Simulation summary

Q: What does PBEsol give for monoclinic ordered Mg₀.₂Zn₀.₂Cd₀.₆S₀.₂Te₀.₈ in Cc, No. 9 (remark: doubtful: it relaxed to a cell whose proportions differ from the given one's by over 8%)?
A: The hole mass (harmonic mean over directions) is 0.435 m_e and the energy of mixing from Mg2Cd3STe4 and Zn2Cd3STe4 in the Imm2 structure is 1.128 meV/atom.